| compound | space group | functional | result |
|---|---|---|---|
| C6H6LaNO8S | P-1 | r²SCAN+rVV10 | absolute value of eQV_zz/h at the lanthanum nucleus 36.0 MHz; maximum lanthanum nuclear quadrupole resonance (NQR) frequency 7.69 MHz; EFG V<sub>zz</sub> (S) -2.00 ×10²¹ V/m²; S quadrupolar asymmetry parameter η<sub>Q</sub> 0.84; absolute value of eQV_zz/h at the sulfur nucleus 3.36 MHz; maximum sulfur nuclear quadrupole resonance (NQR) frequency 1.87 MHz |
| MgPt3In2 | P2/m | DFT-r2SCAN | interband imaginary permittivity ε″ at 0.5 eV 44; interband imaginary permittivity ε″ at 0.75 eV 40; interband imaginary permittivity ε″ at 1 eV 40; interband imaginary permittivity ε″ at 1.25 eV 24; interband imaginary permittivity ε″ at 1.5 eV 16; interband imaginary permittivity ε″ at 2 eV 11 |
| YCu<sub>2</sub>GaAl | Imm2 | DFT-r2SCAN | unscreened free-carrier plasma energy ħω_p 5.88 eV; minimum principal-axis bare plasma energy ħω_p,min 5.55 eV; lowest volume plasmon energy E<sub>p</sub> 14.29 eV; LSPR quality factor −ε′/ε″ (λ = 633 nm) 0.80; fraction of incident sunlight absorbed by an opaque specimen 36 %; visible light transmittance of a 10 nm film 44 % |
| KGdP<sub>2</sub>O<sub>7</sub>·2H<sub>2</sub>O | P2<sub>1</sub>/c | DFT-r2SCAN | energy above the hull (EAH) 21 meV/atom; cohesive energy 4.97 eV per atom; D<sub>calc</sub> 3.24 g/cm³ |
| CsSr<sub>2</sub>TaO<sub>5</sub> | Immm | DFT-r2SCAN | ⟨q<sub>Bader</sub>⟩(Cs) 0.81 e; ⟨q<sub>Bader</sub>⟩(Sr) 1.59 e; ⟨q<sub>Bader</sub>⟩(Ta) 2.96 e; ⟨q<sub>Bader</sub>⟩(O) -1.39 e |
| ScZr<sub>2</sub>Cu<sub>2</sub> | P4/mbm | DFT-r2SCAN | ⟨q<sub>Bader</sub>⟩(Sc) 1.21 e; ⟨q<sub>Bader</sub>⟩(Zr) 1.07 e; ⟨q<sub>Bader</sub>⟩(Cu) -1.68 e |
| Sn<sub>13</sub>O<sub>10</sub>F<sub>6</sub> | C2/c | DFT-r2SCAN | V/N 21.1 Å³ per atom |
| Sc<sub>5</sub>Ir<sub>4</sub>Zn | P4/mmm | DFT-r2SCAN | nearest-neighbour bond length d(Sc–Ir) 2.77 Å; nearest-neighbour bond length d(Sc–Zn) 2.87 Å |
| ZrSi<sub>64</sub> | P-43m | DFT-HSE06 | calculated bandgap energy 0.00 eV |
| RbNpF<sub>6</sub> | R-3 | r²SCAN shifted to the HSE06 gap | long-wavelength refractive index 1.54; electronic dielectric constant 2.38; refractive index at 589 nm 1.56; long-wavelength refractive-index anisotropy 0.030; birefringence (λ = 589 nm) 0.031; Abbe number V<sub>d</sub> 56 |
| Na<sub>2</sub>MgCoF<sub>7</sub> | Imma | r²SCAN+U | separation of the two highest valence bands in the VBM spin channel 0.00 eV |
| MgIn<sub>9</sub>Ga<sub>2</sub> | P4/mmm | DFT-r2SCAN | In 5s orbital occupancy per atom 1.3; In 5s-band center vs. E<sub>F</sub> (occupied states) -4.70 eV; In 5p orbital occupancy per atom 1.8; In 5p-band center vs. E<sub>F</sub> (occupied states) -3.69 eV; Ga 4s orbital occupancy per atom 1.5; Ga 4s-band center vs. E<sub>F</sub> (occupied states) -4.83 eV |
| Zr<sub>3</sub>Fe<sub>2</sub>Si<sub>3</sub> | Cmcm | DFT-r2SCAN | Zr 4d orbital occupancy per atom 3.2; Zr 4d-band center vs. E<sub>F</sub> (occupied states) -2.21 eV; Fe 3d orbital occupancy per atom 6.9; Fe 3d-band center vs. E<sub>F</sub> (occupied states) -2.40 eV; Si 3p orbital occupancy per atom 3.1; Si 3p-band center vs. E<sub>F</sub> (occupied states) -3.41 eV |
| PaRuPH | P4/nmm | DFT-r2SCAN | volume-specific absorption cross-section σ<sub>abs</sub>/V of a small sphere in H₂O (400–700 nm) 9.4 μm²/μm³; volume-specific absorption cross-section σ<sub>abs</sub>/V of a small sphere in H₂O (700–1350 nm) 4.7 μm²/μm³ |
| RbFeSe2 | C2/c | r²SCAN+rVV10 | average volume of rubidium atoms by Bader partitioning 28.5 Å³; average volume of iron atoms by Bader partitioning 12.8 Å³; average volume of selenium atoms by Bader partitioning 37.4 Å³ |
| Y2Ni4InSn3 | P-4m2 | DFT-r2SCAN | L* (CIELAB colour) 71; a* coordinate in CIELAB color space 3; b* 5; colour coordinate C* (CIELAB) 6 |
| Li<sub>3</sub>Pt<sub>2</sub>In<sub>3</sub> | R3m | DFT-r2SCAN | nearest-neighbour bond length d(Li–In) 2.67 Å; nearest-neighbour bond length d(Pt–In) 2.74 Å; Li–Li nearest-neighbor distance 2.76 Å |
| BaLaRh4 | F-43m | DFT-r2SCAN | average volume of barium atoms by Bader partitioning 20.9 Å³; average volume of lanthanum atoms by Bader partitioning 19.9 Å³; average volume of rhodium atoms by Bader partitioning 18.8 Å³ |
| MnRhTeO<sub>6</sub> | P-31c | r²SCAN+U | average volume of manganese atoms by Bader partitioning 9.6 Å³; average volume of rhodium atoms by Bader partitioning 11.0 Å³; average volume of tellurium atoms by Bader partitioning 8.7 Å³; average volume of oxygen atoms by Bader partitioning 12.1 Å³ |
| Mg<sub>3</sub>Hf<sub>2</sub>ZrN<sub>6</sub> | C2/m | r²SCAN shifted to the HSE06 gap | refractive index along c* at a wavelength of 589 nm 2.63; real part of the refractive index for E ∥ a at 589 nm 2.87; refractive index n<sub>b</sub> at 589 nm 2.87 |
| UPt<sub>2</sub>Si<sub>2</sub> | P4/nmm | DFT-r2SCAN | Fermi-level density of states g(E<sub>F</sub>) in the presence of SOC 0.52 per eV per atom |
| FrFeTe<sub>2</sub> | Immm | DFT-HSE06 | calculated lowest direct bandgap 1.67 eV; calculated fundamental gap including spin–orbit effects 1.32 eV |
| SnS<sub>2</sub> | I-42d | r²SCAN+rVV10 | m<sub>e</sub>* 0.34 m_e |
| Tl<sub>2</sub>UPu<sub>2</sub>Se<sub>6</sub> | C2/m | r²SCAN+rVV10 | formation energy from the elements -1.41 eV per atom |